At the r2SCAN+rVV10 level, BaTe2 in I4/mcm, No. 140 shows a density ρ of 5.63 g/cm^3 and an atomization energy per atom of 3.84 eV per atom.
According to PBE, Be4AlBN2 in R-3m has a density ρ of 2.79 g/cm^3, an atomization energy per atom of 4.81 eV per atom and an electronic density of states at the Fermi level N(EF) of 0.05 per eV per atom.
At the r2SCAN+U level, CoFeVO5 in C2/c, No. 15 shows a density ρ of 4.21 g/cm^3 and an E_hull (compound itself excluded from the hull) of 35 meV atom⁻¹.
At the PBE level, Ca4SmO(BO3)3 in Cm, No. 8 shows a density ρ of 3.59 g/cm^3 and an E_hull (compound itself excluded from the hull) of -10 meV atom⁻¹.
At the r2SCAN+D4 level, ThP2Se6 in P42/m, No. 84 shows a density ρ of 4.84 g/cm^3 and an E_hull (compound itself excluded from the hull) of -43 meV atom⁻¹.
At the r²SCAN level, BaZnGe in P63/mmc, No. 194 shows a density ρ of 5.52 g/cm^3, an E_hull (compound itself excluded from the hull) of -51 meV atom⁻¹, an atomization energy per atom of 3.06 eV per atom and an electronic density of states at the Fermi level N(EF) of 0.17 per eV per atom.
According to PBEsol, ordered Mg0.5Hg0.5O in P63/mmc, No. 194 has a density ρ of 8.03 g/cm^3.
According to r²SCAN, RbCdGeAs2 in P-1, No. 2 has a density ρ of 4.96 g/cm^3, an E_hull (compound itself excluded from the hull) of -37 meV atom⁻¹ and an atomization energy per atom of 2.69 eV per atom.
At the PBE level, YUO4 in Fddd, No. 70 shows a density ρ of 8.31 g/cm^3, an E_hull (compound itself excluded from the hull) of 12 meV atom⁻¹ and an atomization energy per atom of 7.26 eV per atom.
At the PBE level, Ag2BaO2 in I41/amd, No. 141 shows a density ρ of 6.64 g/cm^3, an E_hull (compound itself excluded from the hull) of 6 meV atom⁻¹ and an atomization energy per atom of 3.78 eV per atom.
At the PBE level, MgAgSb in F-43m, No. 216 shows a density ρ of 5.94 g/cm^3, an E_hull (compound itself excluded from the hull) of -19 meV atom⁻¹, an atomization energy per atom of 2.48 eV per atom and an electronic density of states at the Fermi level N(EF) of 0.17 per eV per atom.
According to r²SCAN, BaCdPb in P-6m2, No. 187 has a density ρ of 7.02 g/cm^3, an atomization energy per atom of 2.56 eV per atom and an electronic density of states at the Fermi level N(EF) of 0.149 per eV per atom.
At the r²SCAN level, CrMnAs in R-3m, No. 166 shows a density ρ of 5.68 g/cm^3 and an atomization energy per atom of 3.45 eV per atom.
According to r²SCAN, CsMnBr3 in P63/mmc, No. 194 has a density ρ of 4.29 g/cm^3, an E_hull (compound itself excluded from the hull) of -33 meV atom⁻¹ and an atomization energy per atom of 3.20 eV per atom. In experiments on CsMnBr3 (P63/mmc), the density is 4.33 g/cm³ (CsNiCl3 type, X-ray density).
According to r2SCAN+rVV10, Li2PtSe2 in Immm, No. 71 has a density ρ of 5.85 g/cm^3 and an atomization energy per atom of 3.80 eV per atom.
According to r²SCAN, NiFe2O4 in P4122, No. 91 has a density ρ of 5.44 g/cm^3, an E_hull (compound itself excluded from the hull) of -45 meV atom⁻¹ and an atomization energy per atom of 5.21 eV per atom. Experiment gives NiFe2O4 (Fd-3m) a density of 5.38 g/cm³ (theoretical (fully dense) density).
At the r2SCAN+rVV10 level, BaReO4Cl in Pmn21 shows a density ρ of 5.54 g/cm^3, an E_hull (compound itself excluded from the hull) of -28 meV atom⁻¹ and an atomization energy per atom of 5.70 eV per atom.
At the r2SCAN+U+rVV10 level, NaMnCl3 in R3c, No. 161 shows a density ρ of 2.71 g/cm^3 and an E_hull (compound itself excluded from the hull) of 17 meV atom⁻¹. Measurements on NaMnCl3 (ilmenite type, R-3) find a density of 2.62 g/cm³ (293 K, immersion in toluene).
At the r²SCAN level, LiRuAs in P4/nmm shows a density ρ of 6.17 g/cm^3, an atomization energy per atom of 4.17 eV per atom and an electronic density of states at the Fermi level N(EF) of 0.312 per eV per atom.
At the r2SCAN+rVV10 level, LiSi in P-43m, No. 215 shows a density ρ of 1.57 g/cm^3, an E_hull (compound itself excluded from the hull) of 456 meV atom⁻¹, an atomization energy per atom of 2.97 eV per atom and an electronic density of states at the Fermi level N(EF) of 0.27 per eV per atom. Experimentally, LiSi (I41/a) has a density of 1.852 g/cm³.
At the PBE level, CsH4IF4 in I-4m2, No. 119 shows a density ρ of 2.21 g/cm^3, an E_hull (compound itself excluded from the hull) of 13 meV atom⁻¹ and an atomization energy per atom of 3.15 eV per atom.
At the r²SCAN level, ScCdIn2 in P4/mmm, No. 123 shows a density ρ of 7.32 g/cm^3, an atomization energy per atom of 2.87 eV per atom and an electronic density of states at the Fermi level N(EF) of 0.33 per eV per atom.
According to r2SCAN+U, BaNiF4 in Cmc21 has a density ρ of 5.17 g/cm^3.
According to r2SCAN+rVV10, SrLaAsTe in P4/mmm, No. 123 has a density ρ of 5.43 g/cm^3 and an atomization energy per atom of 4.75 eV per atom.